Simulation summary

rev-vdW-DF2 gives CCH2CHC* → CCHCHC* + H* on Ru(0001) a breaking C-H bond distance at the TS of 1.50 Å, a magnitude of the imaginary vibrational wavenumber at the saddle point, slab kept rigid of 788 cm-1, a net charge on the adsorbate at the saddle point (Bader partitioning) of -0.99 e and a ZPE correction to Ea,fwd of -0.14 eV. HSE06 (relaxed in HSE06) predicts that O-site vacancy in 1:5 In:Ga amorphous oxide (cation atomic ratio) (simulation cell of 180 atoms, sample ID 3) (remark: a learned potential made the glass; not checked against measurements; corrected for the glass's own relaxation) has a minimax barrier for long-range diffusion starting at the lowest-energy site, charge state +2 of 1.85 eV.